Calculated properties

With DFT (PBEsol), we obtain for the (10-10) surface of 4H-SiC (P63mc) (10.7 Å film, hydrogen-capped) an ionization potential (IP) of 5.0 eV.
With HSE06 hybrid DFT, we obtain for the (001) surface of SrCoGe2O6 (C2/c) (5.3 Å film) an ionization potential (IP) of 6.7 eV.
Calculations on the (100) surface plane of CaBiO2I (No. 107) (4.0 Å thick layer) with r2SCAN meta-GGA yield an ionization potential (IP) of 5.8 eV.
With HSE06 hybrid DFT, we obtain for the (101) surface of Ca4InSb (P4/mmm) (12.9 Å film) (remark: doubtful: this k-mesh is coarse for a metal) an ionization potential (IP) of 2.5 eV.